Simulation summary

We ran ωB97M-V//ωB97X-D3(BJ) on the gas-phase dissociation SnMe(OMe)2⁺ → SnMe(OMe)⁺ + OCH3 (remark: not checked against measurements) and found that its ΔE of dissociation at 0 K is 2.84 eV. When the dissociative attachment process e + YCl3(CO) → Cl⁻ + YCl2(CO) in the gas phase is calculated with CCSD(T)//ωB97X-D3(BJ) (remark: not checked against measurements), the thermodynamic energy threshold E_thr at 0 K is 1.71 eV. We ran ωB97M-V//ωB97X-D3(BJ) on the gas-phase electron-impact dissociative ionization e + RhF2Cl → RhF2⁺ + Cl + 2e (remark: not checked against measurements) and found that its thermodynamic energy threshold E_thr at 0 K is 12.63 eV. We ran r²SCAN+rVV10 on cobalt cluster (n = 3) on a bare theta-phase TaN(0001) substrate with an tantalum-terminated surface (most stable configuration found, no reaction with the surface) (remark: this method missed its lab check; the program warned about an electronic state; the slab's magnetism may be an artefact; its magnetic state differs between methods; the reference is hcp Co, though this method puts fcc lower) and found that its ΔE per atom relative to bulk metal is 0.13 eV. We ran LAK on r²SCAN geometries on a Zn atom (bonded to 4 O; 3.96 Å from the defect) at an O vacancy holding one H (charge +1; as H on metal; the missing O was bonded to 1 In and 3 Zn; nearest metals Zn at 2.0 Å, Zn at 2.0 Å, In at 2.4 Å, Zn at 2.4 Å and Zn at 3.2 Å) in amorphous InZnO_x (In/Zn = 1/3) (remark: such values missed their lab check; a learned potential made the glass) and found that its ⁶⁷Zn quadrupolar coupling constant C_Q is 21.9 MHz. When the reaction SiH2SiH2* → 2 SiH2* on Si-terminated hexagonal MoSi2(10-11) is calculated with rev-vdW-DF2 (remark: not checked against measurements), the energy change of the surface reaction, each species adsorbed on its own is -0.31 eV. When the rutile modification of TiO2 ((110) film clamped to the lattice of SnO2, space group Ima2) is calculated with r²SCAN+rVV10 (remark: not checked against measurements), the mean titanium–ligand distance is 1.927 angstrom, the shortest bond distance involving titanium is 1.767 angstrom, the Ti-site ECoN is 4.6, the Δr_max(Ti) from the ideal site is 0.36 angstrom and the Δr_max(O) from the ideal site is 0.14 angstrom. When the reaction Me-amd* → CH3NC(CH2)NCH3* + H* on Ru(10-11) (Me-amd: N,N'-dimethylacetamidinate) is calculated with harmonic transition-state theory on rev-vdW-DF2 (remark: this method missed its lab check on barriers), the log10(kf/s⁻¹) at 200 °C is 7.6, the log10(kf/s⁻¹) at 300 °C is 8.5, the log10(kf/s⁻¹) at 400 °C is 9.2 and the base-10 logarithm of the per-site reverse rate constant in s⁻¹ at 300 °C and unit coverages is 6.0. We ran PBEsol + Boltzmann transport with a constant mean free path on TiBe in Pm-3m (r2SCAN structure) (remark: the same calculation in r2SCAN missed its lab check) and found that its ordinary low-field Hall coefficient RH at 295 K (negative for electrons) is 16.6 ×10⁻¹⁰ m³/C. When H at an interstitial site in amorphous In-Ga-Zn oxide (In:Ga:Zn = 2:3:1 at. ratio) (q = -1, H–Zn = 1.65 Å, H–Ga = 1.69 Å, nearest O at 2.35 Å from H) is calculated with r2SCAN meta-GGA (remark: a learned potential made the glass; this method's wavenumbers just missed their lab check), the highest harmonic vibrational frequency of H is 1742 cm^-1 and the H Bader charge is -0.42 e. We ran r²SCAN molecular dynamics on one impact of a neutral 25 eV Ar atom on bare W(110) surface (θi = 0° from the normal, aim point 0.1 Å off the center of the widest top-layer gap, impact parameter b = 1.57 Å (top W) and 1.73 Å (top W), T_slab = 0 K, depth = 0 at the topmost host atom, positive downward) (remark: one trajectory, not a mean) and found that its potential energy change ΔV at 57.6 fs along the trajectory is 10.31 eV, its potential energy change ΔV at 76.3 fs along the trajectory is 11.27 eV, its potential energy change ΔV at 90.8 fs along the trajectory is 12.36 eV, its potential energy change ΔV at 117.9 fs along the trajectory is 12.60 eV, its potential energy change ΔV at 131.3 fs along the trajectory is 14.12 eV and its potential energy change ΔV at 171.4 fs along the trajectory is 13.94 eV. We ran r²SCAN-D4//ωB97X-D3(BJ) on gaseous SiH2MeCl (name: chloro(methyl)silane) (remark: this method's mean absolute error is over its lab check's limit; the ion is at best metastable) and found that its electron affinity E(optimized neutral) − E(optimized anion) is -0.38 eV. We ran PBE0-D3(BJ)/SMD//B3LYP-D4 with no outer waters on [Ga(H2O)6]^3+ + C4H4O4^2- = [Ga(C4H4O4)(H2O)5]^+ + H2O (aqueous) (ligand, in any protonation state: succinate) (remark: the same calculation in ωB97M-V/SMD missed its lab check; the method's mean absolute error on like measurements is 8.8 log units) and found that its decadic logarithm of the complexation constant at 25 °C is 23.3. We ran r²SCAN on HSE06 geometries on interstitial Si (Si_{i}) in β-Si3N4 (charge -3, spin 1/2, about C3h symmetry, nucleus: N with 3 Si at 1.73 to 1.82 Å, 2.73 Å from the atom with the most spin, mean of 3 alike) (remark: in a test radical the isotropic part was over 25% off the all-electron value) and found that its a_iso(¹⁴N) is -0.28 MHz and its axial part b of the ¹⁴N hyperfine interaction (A∥ = a_iso + 2b) is 0.25 MHz. When Ag at the Σ17 (530)[001] STGB in bcc Mo (one solute per 0.87 nm² of boundary area) is calculated with r2SCAN meta-GGA (remark: this method missed its lab check), the segregation energy at the most stable site, relative to a substitutional site in bulk Mo (negative = favorable segregation) is -0.89 eV. When Si–H bond cleavage by H2O in the Si(GeH3)(SiH3)2–H cluster model of SiGe in aqueous solution (in neat water with 3 additional explicit waters, associative route) is calculated with ωB97M-V/SMD//B3LYP-D4 (remark: this method missed its lab check), the electronic complexation energy (reactant complex minus separated reactants) is -22.7 kJ/mol, the electronic energy of the first transition structure (Si–O formation accompanied by 2 H transfers) measured from the reactants at infinite separation is 70.3 kJ/mol, the electronic energy change on forming the intermediate adduct from the isolated reactants is 68.8 kJ/mol, the electronic energy of the second transition state relative to the separated reactants (Si-H breaks and 2 H transfers) is 106.5 kJ/mol and the relative electronic energy of the product complex (separated reactants set to zero) is -40.8 kJ/mol. We ran r2SCAN meta-GGA on a Zn atom (neighbours O at 1.99, 2.01, 2.01 and 2.05 Å; nearest metal Ga at 2.87 Å; 1.87 Å from the defect) at an O vacancy (charge +1; the missing O was bonded to 1 In, 1 Ga and 1 Zn; nearest metals Ga at 1.7 Å, Zn at 1.9 Å, In at 2.3 Å, Ga at 2.8 Å and Ga at 3.3 Å) in reduced-density amorphous InGaZnO4 (ρ = 5.53 g cm⁻³) (remark: a learned potential made the glass; this form is never the stable one in HSE06) and found that its spin-up minus spin-down s-electron count in the atomic PAW sphere is 0.010 electrons, its on-site p spin magnetisation within the PAW radius is 0.022 electrons and its net spin of d character in the atom's projector augmented-wave sphere is 0.024 electrons. When an As atom occupying a Se lattice site (As_{Se}) in orthorhombic GeSe (atoms exchanged with reservoirs of the pure elements) is calculated with rev-vdW-DF2 with HSE06 band edges (remark: not checked against measurements), the defect formation energy E^f for a mid-gap Fermi level is 0.89 eV and the favoured charge state with the Fermi energy at the middle of the band gap is -1 e. When AbA/BaB/AbA/BaB-stacked 4-layer MoS2 (site order: bottom to top, uppercase = anion) is calculated with optB86b-vdW (remark: not checked against measurements), the difference in mean electrostatic potential at the atomic sites (layer 2 minus layer 1, counted from the bottom) is 7.6 mV, the difference in mean electrostatic potential at the atomic sites (layer 3 minus layer 2, counted from the bottom) is 0.0 mV and the difference in mean electrostatic potential at the atomic sites (layer 4 minus layer 3, counted from the bottom) is -7.6 mV. When a single Co adatom on fcc Co(100) is calculated with transition-state theory on r²SCAN+rVV10 with RPBE's prefactor (remark: this method missed its lab check on barriers), the single-path hopping rate in the most favourable direction at 25 °C is 290 s⁻¹, the single-path hopping rate in the most favourable direction at 100 °C is 30000 s⁻¹, the single-path hopping rate in the most favourable direction at 250 °C is 6.2e+06 s⁻¹ and the single-path hopping rate in the most favourable direction at 400 °C is 1.2e+08 s⁻¹. We ran DFT (PBEsol) on P incorporated on an interfacial Al lattice site in a commensurate NiAl(110)/Ru(0001) heterostructure (solute coverage 1 atom per 0.93 nm², 8:15 coincidence cell, 30° rotation, Ru strained -0.2% and -2.2%) (remark: not checked against measurements; an idealized interface, with no sites tried inside the Ru) and found that its impurity segregation energy at the most favourable site with respect to a substitutional lattice site in bulk NiAl (negative = exothermic) is -0.58 eV. We ran HSE06 on r²SCAN+rVV10 geometries on tetragonal (P42/nmc) HfO2 with Ce on 12.5% of the cation sites (clamped to the polar phase's (001) plane at 0% biaxial strain, in its own lowest orientation, one quasi-random Hf28Ce4O64 cell) (remark: not checked against measurements; the tetragonal cell is distorted, and is tetragonal only on average) and found that its calculated band gap (counting any defect levels) is 3.90 eV. When the reaction Si-CH3 + H2S → Si-SH + CH4 of one molecule with one Si-CH3 bond in a-SiCN:H (39 at.% H, Si36N22C28H54) (at one 1.85 Å bond picked as typical, with the attacked Si bonded to 1 H, 2 N and 1 C, and the leaving C to 3 H and 1 Si at angles of 110°, 111° and 111° to the bond, with the molecule beside it, before it reacts) is calculated with r²SCAN+rVV10 (remark: the glass is a bond-switching model), the q_Bader(attacked Si) is 2.93 e, the AIM charge on the departing carbon atom is -0.76 e, the Bader charge of the molecule-derived S is 0.02 e and the Bader effective charge of the H atom that undergoes transfer is 0.00 e. When a Co atom occupying a Zr lattice site (Co_{Zr}) in ZrN in Fm-3m, #225 is calculated with r2SCAN meta-GGA, the Co Bader charge is 0.82 e, the μ(Co) is 1.99 Bohr magnetons, the defect relaxation volume is -3.4 Å3 and the closest Co-N contact is 2.32 angstrom.